First-principles data

| compound | case | functional | remark | Cu 2p3/2 BE (vs. EF, one-point calibration to experiment) [eV] | binding energy offset of the copper 2p3/2 photoemission peak from the substrate's own peak [eV] |
|---|---|---|---|---|---|
| pristine copper (111) substrate | surface Cu atom (bonded to 9 Cu, and to Cl of the adsorbate; 0.1 Å above the adsorbate-free surface's top heavy atom) beside intact adsorbed HfCp2Cl2, coverage 1.14 × 10¹⁴ cm⁻² | RPBE ΔSCF on r2SCAN+rVV10 geometries | its lab check passed, but had no case like this | 932.55 | -0.26 |